ωB97M-V//ωB97X-D3(BJ) predicts that gaseous InCl2(NSi2H6) (name: dichloro(disilylamido)indium) has a nitrogen 2p content of the orbital vacated by vertical electron removal of 67 %, a hydrogen 1s content of the orbital vacated by vertical electron removal of 26 % and a r.m.s. radius of the orbital that loses an electron on vertical ionisation of 1.8 Å.

r²SCAN + SOC + Boltzmann transport with a constant mean free path gives SnNbS₂ (space group P6₃/mmc, no. 194) (r2SCAN structure) (remark: the same calculation in r2SCAN missed its lab check; the mean Hall coefficient's sign depends on the scattering that is assumed; so anisotropic that a polycrystal's value can lie far from the mean) a nH(295 K) from the magnitude of the mean Hall coefficient of 1.45 ×10²² cm⁻³ and a 295 K Hall mobility per nm of MFP of 1.82 cm²/Vs.

rev-vdW-DF2//r²SCAN+rVV10 gives the reaction O-H* + Ru(EtCp)(NC4H4) → O-Ru(NC4H4)* + EtCpH (Ru(EtCp)(NC4H4) = (ethylcyclopentadienyl)(pyrrolyl)ruthenium) on a-SiO₂ with an OH site density of 4.1 sites/nm² (1.45 nm² cell) (remark: r2SCAN+rVV10 missed its lab check on barriers; a lower path may exist; one patch of a glass that a learned potential made; the adsorbed and transition states count from slightly different forms of the surface; the reference surface relaxed to a lower form; the slab has a lower form) an ETS − EIS, with the adsorbed state as initial state (IS) of 1.85 eV.

ωB97M-V//PBE0-D3(BJ) predicts that the gas-phase reaction P(OEt)3 → P(OH)(OEt)2 + C2H4 (remark: not checked against measurements) has a single-step barrier height in enthalpy at 298 K of 248.3 kJ/mol, a ΔG^‡ for one step at 298 K, 1 bar of 249 kJ/mol, a ΔG^‡ for one step at 500 K, 1 bar of 249 kJ/mol and a ΔG^‡ for one step at 700 K, 1 bar of 248 kJ/mol.